With DD-PBE0 on HSE06 geometries, we obtain for Ru on Al's site in wurtzite AlN (P63mc) (charge -2, spin 3/2, about C3v symmetry, nucleus: Al with 4 N at 1.82 to 1.93 Å, 2.91 Å from the atom with the most spin, mean of 3 alike) a ²⁷Al C_Q of -6.73 MHz and a net spin within the atom's Voronoi cell of 0.014 electrons.

With HSE06, we obtain for the Ga_Al–H_i center in α-alumina (R-3c, no. 167) (charge 0, spin 1/2, about C3 symmetry, nucleus: Al with 6 O at 1.85 to 1.98 Å, 3.67 Å from the atom with the most spin, mean of 3 alike, the higher in isotropic coupling's size of 2 such) (remark: this charge is never the stable one) a ²⁷Al C_Q of 2.21 MHz, an EFG asymmetry (V_xx − V_yy)/V_zz of 0.36, a net spin within the atom's Voronoi cell of 0.002 electrons, an integrated s spin density inside the atomic PAW sphere of 0.001 electrons and a p contribution to the site's PAW-sphere spin magnetisation of 0.001 electrons.